H interstitial near the m-ZrO2(001)/a-SiO2 interface, depth 6.8 Å in amorphous SiO2 measured from interface 2, 1 O bonds in the +1 charge state, 1 Si bonds in the -1 charge state, EF at VBM(m-ZrO2), chemical potential from isolated H2 by r²SCAN (remark: one site in one model; its depth differs with its charge; not checked against measurements) => defect formation energy in charge state +1 -1.80 eV
dissociation of gaseous BCl2(NiPr2) into BCl2 and NiPr2 by r²SCAN-D4//ωB97X-D3(BJ) (remark: not checked against measurements) => BDE at 0 K 4.78 eV
otherwise H-covered Si(110), reaction SiCl4(g) → SiCl3* + Cl* (dissociative adsorption) at two top atoms that face each other across a trough (bare Si and bare Si), 1.25 nm² cell by r²SCAN+rVV10 => d(Si–Si) at the TS (bond formed) 3.36 Å, R(Cl-Si) in the transition-state geometry, new bond 2.66 Å, transition-state interatomic distance of the Si–Cl bond broken in the reaction 2.13 Å, lower bound on the imaginary frequency of the transition state 123 cm-1
hexagonal lanthanum(III) oxide (P-3m1), Mn-on-La substitution, charge +2, spin 1, about C3v symmetry, nucleus: O with 6 La at 2.46 to 2.86 Å, 5.83 Å from the atom with the most spin, mean of 3 alike by PBEsol on HSE06 geometries => Fermi contact hyperfine coupling a_iso of ¹⁷O -0.58 MHz, A_dip(¹⁷O) (A∥ = A_iso + 2A_dip) -0.32 MHz, eQV_zz/h at the ¹⁷O nucleus 0.67 MHz, net unpaired spin inside the atomic Voronoi polyhedron 0.004 electrons
Si3Ge (P-4m2) with Ti on 6.25% of the Ge sites (7.5×10²⁰ cm⁻³), ordered alloy, periodic array of neutral dopants, at the undoped r2SCAN lattice, site symmetry -42m by r²SCAN (remark: not checked against measurements) => average bond length around Ti 2.502 Å, magnitude of the Ti off-centring from the lattice site 0.00 Å, mean nearest-neighbour distance at the substitution site in the pristine host 2.396 Å
low-cristobalite SiO2(101) (single-silanol coverage: 4.9 nm⁻²), band of the antisymmetric Mo-Cl stretch of Cl bonded to Mo (one mode per cell) at the reacting site after the step O-MoCl4* + H2S → O-MoCl3(SH)* + HCl (earlier: MoCl5 binds at O-H and loses Cl as HCl), in-plane cell area of 1.6 nm² by r²SCAN+rVV10 (remark: not checked against measurements; the product may have lower forms; less sure, as it couples to atoms that were held) => out-of-plane IR intensity per cell 7.7 km/mol
reaction Ir(MeCp)(chd)(g) + 27/2 O2(g) → Ir(s) + 12 CO2(g) + 9/2 H2(g) + 3 H2O(g), chd: 1,3-cyclohexadiene by CCSD(T) with measured sublimation enthalpies => ΔHr at 298 K -58.17 eV
Si-Si bond cleavage in Si(SiH3)F2-SiH3 (a cluster model of silicon) by F⁻ in aqueous solution, associative pathway, 4 additional explicit waters, etchant concentration 1 mol/L by DLPNO-CCSD(T)/CBS//B3LYP-D4 plus ωB97M-V/SMD solvation (remark: this method missed its lab check; the change with temperature is unreliable) => log10 of the Eyring rate constant per bond (s⁻¹) at 80 °C and 1 M etchant 2.3
reaction Ni(dmap)2(g) + AlH3(N(CH3)3)(g) → NiAl(s) + 2 CH3N(CH3)CH2C(CH3)O(g) + N(CH3)3(g) + 5/2 H2(g), dmap: 1-dimethylamino-2-propoxide by optB88-vdW//rev-vdW-DF2 (remark: this method missed its lab check, putting depositions too far uphill) => reaction energy (electronic) 0.04 eV, Gibbs free energy of reaction at 200 °C and 1 bar partial pressure of each gas -3.09 eV, Gibbs free energy of reaction at 300 °C and 1 bar partial pressure of each gas -3.66 eV, Gibbs free energy of reaction at 400 °C and 1 bar partial pressure of each gas -4.24 eV
the (41-53) twin boundary in WC-type TaN by r²SCAN (remark: not checked against measurements; a lower structure may exist) => ideal fracture energy referenced to plain, relaxed crystal surfaces 3.58 J/m2
CHCN adsorbed on Co/Si-terminated CoSi2(110) by rev-vdW-DF2 => net Bader charge of the adsorbate -1.35 e, work function change upon adsorption at one adsorbate per 1.21 nm² -0.32 eV, highest harmonic vibrational frequency of the adsorbate 3045 cm-1
wurtzite aluminum nitride (P6_3mc), defect pair of a Si-on-Al substitution and a Ti-on-Al substitution, charge -1, spin 3/2, about C1 symmetry, nucleus: Al with 4 N at 1.82 to 1.91 Å, 3.32 Å from the atom with the most spin by PBEsol on HSE06 geometries (remark: the isotropic part lacks core polarization) => ²⁷Al Fermi contact coupling A_iso 10.4 MHz, ²⁷Al dipolar hyperfine coupling b (A∥ = a_iso + 2b) 0.34 MHz